Computed values

crystal & space group & theory & energy of formation [eV per atom] & observed \\
\hline
MnHPO4 & C2/c & r2SCAN+U & -2.16 & - \\
hexagonal LiCaSn & #187 & DFT (PBE) & -0.57 & - \\
orthorhombic HgSe & #63 & optB86b-vdW & -0.09 & HgSe (cubic, F-43m): formation enthalpy -59 kJ/mol \\
orthorhombic CsAgCl2 & #47 & r2SCAN meta-GGA & -1.42 & - \\
rhombohedral NiMnSe2 & #166 & r2SCAN meta-GGA & -0.59 & - \\
orthorhombic RbInH2 & #63 & r2SCANh & -0.25 & - \\
monoclinic LuRuO4 & #14 & r2SCAN meta-GGA & -2.21 & - \\
LiZnNiF6 & Cmm2 & r2SCAN+U & -2.40 & - \\
tetragonal TaCo2B4 & #115 & r2SCAN meta-GGA & -0.45 & - \\
monticellite (CaMgSiO4) & - & r2SCAN meta-GGA & -3.22 & formation enthalpy -540.6 kcal/mol (monticellite, 298 K) \\
rhombohedral Sr2MgPoO6 & #148 & r2SCAN meta-GGA & -2.29 & - \\
MnSb2O6 & P-31m & r2SCAN+U+rVV10 & -1.76 & - \\
orthorhombic CsEuBr2Cl & #62 & r2SCAN+rVV10 & -2.37 & - \\
monoclinic AgSO4 & #15 & r2SCAN meta-GGA & -0.97 & - \\
tetragonal SmRh2Ge2 & #139 & r2SCAN meta-GGA & -0.97 & - \\
cubic Li2LuAg & #216 & r2SCAN meta-GGA & -0.01 & - \\